Calculated properties

| Compound | Symmetry | System | Functional | Remark | Result |
|---|---|---|---|---|---|
| quartz (SiO2) | P3_221, no. 154 | magnesium-for-silicon substitution neighboring a nitrogen-for-oxygen substitution, charge +2, C1 symmetry, atom: the defect's N, with 2 O as neighbours | r2SCAN | - | bond angle O-N-O 107 degrees |
| V_O containing one H in amorphous In_1Ga_1Zn_2O_x | - | charge +1, with H bonded to Ga at 1.66 Å, Zn at 1.77 Å, and 2.79 Å from the nearest O | r2SCAN | a learned potential made the glass; this method's wavenumbers just missed their lab check | highest harmonic wavenumber of H 1589 cm-1; Bader charge of H -0.45 e |
| decomposition of surface-bound CH3NH to surface-bound CH3N and hydrogen adatom on Cu(111) | - | - | rev-vdW-DF2 | not checked against measurements | reaction energy (each species adsorbed separately) 0.31 eV |
| Ni4 cluster adsorbed on clean AlN(10-10) | - | unreacted with the surface | PBEsol | the same calculation in r2SCAN+rVV10 missed its lab check; the flat form isn't level | energy of the heaped or upright form less the flat-lying form -0.05 eV |
| gas-phase reaction CO → C + O | - | - | r2SCAN-D4//PBE0-D3(BJ) | not checked against measurements | reaction enthalpy at 298 K 1058.4 kJ/mol |
| cubic AlRu | Pm-3m, no. 221 | Fe substituting for Ru at the (110) antiphase boundary, with a shift of 1/2[1-11], after sliding sideways from the ideal structure | RPBE on r2SCAN geometries | not checked against measurements | segregation energy (on the site nearest the fault plane, negative if bound) 0.119 eV; segregation energy (on the lowest site near the fault, negative if bound) -0.023 eV |
| the aqueous oxidation of the Ge-Si bond of Ge(SiH3)(OH)2-SiH3 (a cluster model of SiGe) by Cl2 | - | 3 further explicit waters, etchant at 1 mol/L, one-step oxidation | LC-ωPBE-D3(BJ)/SMD//B3LYP-D4 | this method missed its lab check; ωB97M-V's barriers for Ge and SiGe are far above those from measured etch rates | Gibbs energy barrier at 25 °C (largest rise from the reactants or any minimum reached first) 92.4 kJ/mol; log10 of the Eyring rate per bond in s⁻¹ (25 °C, 1 mol/L of etchant) -3.4 |
| gaseous SnH2(CO)⁻ | - | doublet, anion of: carbonyldihydridotin | ωB97X-D3(BJ) | - | Hirshfeld charge on the Sn atom -0.24 e; Hirshfeld charge on each H atom -0.18 e; Hirshfeld charge on the carbonyl ligand -0.40 e; Hirshfeld spin population on the Sn atom 0.35; Hirshfeld spin population on each H atom 0.01; Hirshfeld spin population on the carbonyl ligand 0.63 |
| adsorbed SiF2I2 on the Si-terminated (011) facet of IrSi (axes chosen so that b < a < c) | - | - | RPBE//rev-vdW-DF2 | the same calculation in rev-vdW-DF2 missed its lab check | adsorption energy (negative if bound) 0.39 eV; formation energy (against HF(g), SiH4(g), HI(g) and H2(g)) -2.98 eV |
| Si(100)-(2×1), with one OH and one H on each dimer, and every OH on the same side of the row | - | reacted Sn(NMe2)4 (split into C6H19N3Sn (with H from the slab, on Si) and C2H6N (on Si)), coverage 0.85 per nm² | r2SCAN on r2SCAN+rVV10 geometries | other products may be lower | shift of the vacuum level by the adsorbate (relative to the adsorbate-free surface) -0.87 eV |
| amorphous InGaZnO4 with 6.9 OH per nm² | - | Ga atom (in CH3Ga; bonded to C, and to 3 O of the surface) of the adsorbed product of the step O-H* + O-GaMe2* → (O)2GaMe* + CH4 (earlier: GaMe3 binds at O-H and loses Me as CH4), coverage 0.86 per nm² | r2SCAN+rVV10 | one small patch, and a learned potential made the glass; the surface is metastable, as it has a lower form; the product may have lower forms | bond length Ga-C 1.93 Å; shortest bond length Ga-O (to the surface) 1.84 Å; longest bond length Ga-O (to the surface) 2.06 Å; height above the adsorbate-free surface's top heavy atom 0.8 Å |
| the gas-phase reaction SnCl3(iPr-amd) → SnCl3 + iPr-amd | - | iPr-amd: N,N'-diisopropylacetamidinato | ωB97M(2)//PBE0-D3(BJ) | not checked against measurements | bond dissociation enthalpy at 298 K 342.9 kJ/mol |
| V_O near the interfaces of a HfO2/SiO2 bilayer on Si(001) | - | 1.3 Å into the amorphous SiO2 from interface 4, the lower (001) face of Si against SiO2, at a site bonded to 2 Si | HSE06 | one site in one model; one charge is only metastable; this method missed its lab check; includes rebonding | mass-weighted displacement ΔQ between the charge states (+2/0) 10.9 amu^½ Å |
| gaseous PH2(NHtBu) | - | name: (tert-butylamino)phosphine | binary-encounter-Bethe (BEB) theory on Hartree-Fock orbitals with an ωB97M-V threshold | not checked against measurements | peak total electron-impact ionization cross section 16.9 Å²; electron energy at the peak of the ionization cross section 72 eV |
| fivefold-coordinated site on GaF3(01-12) | - | reaction Ga(hfac)3* → Ga vacancy + Ga(hfac)3(g) at a top Ga atom (originally bonded to 5 F), 2.01 nm² cell | rev-vdW-DF2//r2SCAN+rVV10 | not checked against measurements; a state may be metastable; crowded by its periodic images | desorption energy of the etch product 1.49 eV |
| NH2* + O* → NH* + OH* step on the (110) surface of RhAl with mixed Al/Rh termination | - | - | optB88-vdW//rev-vdW-DF2 | the same calculation in rev-vdW-DF2 missed its lab check | activation barrier from the separately adsorbed reactants 1.22 eV |